Calculated properties

1. reaction MoHCp(CO)3(g) → Mo(s) + 1/2 C2H4(g) + 2 C2H2(g) + 3 CO(g): ωB97M(2) with measured sublimation enthalpies (remark: the same calculation in ωB97M-V missed its lab check) ΔrH(298 K) 5.49 eV
2. reaction Rh(acac)(CO)2(g) + 3 N2O(g) → Rh(s) + 7 CO(g) + 7/2 H2(g) + 3 N2(g), acac: acetylacetonate: CCSD(T) with measured sublimation enthalpies ΔrH(298 K) -4.18 eV
3. the reaction Ru(C2H5)Cp(CO)2(g) + 7/2 N2H4(g) → Ru(s) + 7 HCN(g) + 2 CO(g) + 17/2 H2(g): ωB97M-V with measured sublimation enthalpies (remark: this method missed its lab check) ΔrH(298 K) 6.62 eV
4. reaction Ir(CH2CHCHCH2)Cp(g) + 1/2 H2(g) → Ir(s) + CpH(g) + CH2CHCHCH2(g): ωB97M(2) with measured sublimation enthalpies (remark: the same calculation in ωB97M-V missed its lab check) ΔrH(298 K) 0.57 eV